First-principles data

Calculations on ordered PbZr$_{0.5}$Ti$_{0.5}$O$_{3}$ [I4mm, tetragonal] with DFT (PBEsol) yield an E$_{form}$ of -2.5 eV/atom.
Calculations on TiB12C2 [R-3m] with optB86b-vdW (remark: doubtful: it includes the strain energy of another functional's geometry) yield an E$_{form}$ of -0.1 eV/atom.
Calculations on TiSnTe$_{4}$ (titanium tin telluride) [P3m1, trigonal] with PET-OMAD-S (machine-learned potential) (remark: doubtful: it includes the strain energy of another functional's geometry) yield an E$_{form}$ of -0.4 eV/atom.
With PBE+D3(BJ), we obtain for ordered In$_{0.125}$Ga$_{0.875}$S [P3m1, trigonal] an E$_{form}$ of -0.7 eV/atom.
With DFT (PBE), we obtain for HgSnAsBi [R3m, rhombohedral] an E$_{form}$ of 0.1 eV/atom.
Calculations on MnRhGe (manganese rhodium germanide) [P$\bar{6}$2m, hexagonal] with WC (remark: doubtful: it includes the strain energy of another functional's geometry) yield an E$_{form}$ of -0.3 eV/atom.
Calculations on magnesium oxide (MgO) with PBE+D4 yield an E$_{form}$ of -2.8 eV/atom. Measurements on it find a formation enthalpy of -601.6 kJ/mol (298 K, microcrystal).
With SevenNet-0 (machine-learned potential), we obtain for Ga$_{4}$NPAs$_{2}$ [Pmm2, orthorhombic] (remark: doubtful: it includes the strain energy of another functional's geometry) an E$_{form}$ of 0.2 eV/atom.
With r2SCAN meta-GGA, we obtain for MgInSe$_{2}$I [P2/m, monoclinic] (remark: doubtful: it includes the strain energy of another functional's geometry) an E$_{form}$ of -0.8 eV/atom.
With DFT (PBE), we obtain for GePbCSn [P3m1, trigonal] (remark: doubtful: it includes the strain energy of another functional's geometry) an E$_{form}$ of 0.9 eV/atom.
With SevenNet-l3i5 (machine-learned potential), we obtain for ZrSi$_{3}$O$_{8}$ [C2/m, monoclinic] an E$_{form}$ of -2.6 eV/atom.
With r2SCAN meta-GGA, we obtain for ordered Mg$_{0.5}$Zn$_{0.5}$ [R$\bar{3}$m, rhombohedral] (remark: doubtful: it includes the strain energy of another functional's geometry) an E$_{form}$ of 0.0 eV/atom. Experimentally, MgZn (phase not stated) has a formation enthalpy of -17.6 kJ/mol.
With rev-vdW-DF2, we obtain for ordered WNbSe$_{0.5}$Te$_{3.5}$ [Pm, monoclinic] an E$_{form}$ of -0.3 eV/atom.
Calculations on the Mg-Ag compound MgAg$_{2}$ [Fd$\bar{3}$m, cubic] with PET-MAD-S 1.6 (machine-learned potential) yield an E$_{form}$ of -0.1 eV/atom.
With DFT-LDA, we obtain for BaMgFeH$_{6}$ (barium magnesium iron hydride) [F$\bar{4}$3m, cubic] an E$_{form}$ of -0.4 eV/atom.
With PET-OMat-S (machine-learned potential), we obtain for Hf$_{2}$W$_{3}$N$_{5}$ (hafnium tungsten nitride) [P$\bar{6}$m2, hexagonal] an E$_{form}$ of -0.7 eV/atom.